Calculated properties

Calculations on the (001) surface of rutile GeO2 (space group P42/mnm) (4.4 Å film) with PBE+D3(BJ) yield an ionization potential of 6.9 eV.
Calculations on substitutional Ag on the Pt site in orthorhombic PtSi (25% Ag doping) with PBE yield a lattice parameter a of 5.725 angstrom, a b lattice parameter of 3.642 angstrom, a unit cell dimension c of 6.094 angstrom, an avg. dopant–NN distance (10 neighbors) of 2.761 angstrom and a ΔV_atom/V_atom of 3.334 %.